Simulation summary

Task: estimate the r2SCAN on r2SCAN+rVV10 geometries result for a surface W atom (bonded to H and 10 W, and to B of the adsorbate; 0.1 Å above the adsorbate-free surface's top heavy atom; one of 2 alike) beside intact adsorbed B2H6 on uncovered (110) face of tungsten (adsorbate coverage of 0.88 per nm²) (remark: partly dissociated, with a bond stretched by over 18%; at best metastable, as a reacted form is lower).
Answer: ground-state Bader charge of W 0.23 e and Bader charge of W with the core hole (hole charge included) -0.40 e